Computed values

Compound & Symmetry & Theory & Density [g/cc] & Energy above the lowest-energy combination of other phases [meV/atom] & experimental value \\
\hline
MnF$_{3}$ (manganic fluoride) & C2/c, #15 & r2SCAN+U & 3.66 & -82 & density 3.701 g/cm³ (monoclinic, VF3 type, powder, 291 K, X-ray diffraction) \\